a-InZnO (In:Zn = 5:1), O atom (bonded to 2 In and 1 Zn; 1.64 Å from the defect) at interstitial H (charge +1; as a hydroxyl; nearest metals In at 2.5 Å, In at 2.6 Å, In at 2.7 Å, In at 2.8 Å and Zn at 2.9 Å)
functional: HSE06 on r2SCAN geometries
remark: such values missed their lab check; a learned potential made the glass; the sign means little, as η is near 1
nuclear quadrupole coupling constant C_Q of ¹⁷O: 3.39 MHz

a-InGaZnO (In:Ga:Zn = 1:3:6), O atom (bonded to 2 Ga and 2 Zn at 1.88 to 2.11 Å), no defects, quench #8
functional: HSE06 on r2SCAN geometries
remark: such values missed their lab check; a learned potential made the glass
nuclear quadrupole coupling constant C_Q of ¹⁷O: 1.54 MHz